cubic Tl3Au [Pm-3n] was studied in PET-OMat-S (machine-learned potential), where its formation energy from the elements equals 0.05 eV atom⁻¹.
Within optB86b-vdW, trigonal Sn2CGe [P3m1] is found to have a formation energy from the elements of 0.56 eV atom⁻¹.
Within DFT (LDA), Zn2Cd3Sn3O8 [P4mm] (remark: doubtful: it includes the strain energy of another functional's geometry) is found to have a formation energy from the elements of -1.13 eV atom⁻¹.
Within SevenNet-l3i5 (machine-learned potential), tetragonal NbYO4 [I41/a] is found to have a formation energy from the elements of -3.09 eV atom⁻¹.
trigonal Pb3SSe2 [P-3m1] was studied in PBEsol+SOC (remark: doubtful: it includes the strain energy of another functional's geometry), where its formation energy from the elements equals -0.29 eV atom⁻¹.
Experiment gives SnO2 (tetragonal, P42/mnm) a formation enthalpy of -580.7 kJ/mol (298 K). Within DFT-r2SCAN, hexagonal SnO2 [P6222] (remark: doubtful: it includes the strain energy of another functional's geometry) is found to have a formation energy from the elements of -1.38 eV atom⁻¹.
Within MACE-MPA-0 (machine-learned potential), orthorhombic Ru2LaNaO6 [Amm2] is found to have a formation energy from the elements of -1.81 eV atom⁻¹.
Within PBE+D3(BJ), WMoTe4 [P21/m] is found to have a formation energy from the elements of -0.17 eV atom⁻¹.
monoclinic ordered PtTeSe0.5S0.5 [Pm] was studied in DFT-r2SCAN, where its formation energy from the elements equals -0.41 eV atom⁻¹.
orthorhombic ordered NaTa0.5Nb0.5O3 [Amm2] was studied in SevenNet-0 (machine-learned potential), where its formation energy from the elements equals -2.43 eV atom⁻¹.
Within WC, MnAuSb [P4/nmm] (remark: doubtful: it includes the strain energy of another functional's geometry) is found to have a formation energy from the elements of 0.40 eV atom⁻¹.
rhombohedral Cu2AgPt [R3m] was studied in SevenNet-l3i5 (machine-learned potential), where its formation energy from the elements equals 0.01 eV atom⁻¹.
Within PBE+D4, monoclinic GaTlSTe [Pm] (remark: doubtful: it includes the strain energy of another functional's geometry) is found to have a formation energy from the elements of -0.19 eV atom⁻¹.
YLuO3 [P-3m1] was studied in DFT-PBEsol, where its formation energy from the elements equals -3.70 eV atom⁻¹.
Within DFT-PBEsol, monoclinic Sn3ZrS6Se2 [Cm] is found to have a formation energy from the elements of -0.65 eV atom⁻¹.
monoclinic TaW3GeSi7 [Cm] was studied in DFT-r2SCAN, where its formation energy from the elements equals -0.27 eV atom⁻¹.